Si/Ti-terminated TiSi(210) with one Ti atom 0.8 Å below the surface replaced by H (axes b < c < a, H sits at the side of the vacancy, whose formation is included) was studied in rev-vdW-DF2 (remark: this method missed its lab check on pure metals), where its substitution energy of H for Ti, H from gaseous ½ H₂, Ti returned to solid Ti equals 2.61 eV and its energy of segregation from the corresponding site 5.1 Å deep to this site (negative if favorable) equals -0.58 eV.
Mg in place of one Ru atom in the top plane of the Ru(10-11) surface was studied in rev-vdW-DF2 (remark: this method missed its lab check on pure metals), where its substitutional energy of Mg at the Ru site (μ_Mg and μ_Ru from the pure solids) equals -1.15 eV and its energy of segregation from the corresponding site 4.4 Å deep to this site (negative if favorable) equals -1.77 eV.
Within rev-vdW-DF2, N-terminated ε-TaN(101̄1) with one Ta atom 3.3 Å below the surface replaced by Zn (remark: this method missed its lab check on pure metals) is found to have a substitutional energy of Zn at the Ta site (μ_Zn and μ_Ta from the pure solids) of 3.46 eV.
S in place of one Si atom in the top plane of the Si-terminated C49-TiSi2(021) surface (axes a < c < b) was studied in BEEF-vdW on rescaled rev-vdW-DF2 geometries (remark: the same calculation in rev-vdW-DF2 missed its lab check on pure metals; the real surface would probably be partly covered by its own adatoms), where its S_Si defect formation energy with chemical potentials from gas-phase H₂S minus H₂ for S and the elemental solid for Si equals -1.56 eV and its energy of segregation from the corresponding site 5.4 Å deep to this site (negative if favorable) equals -2.08 eV.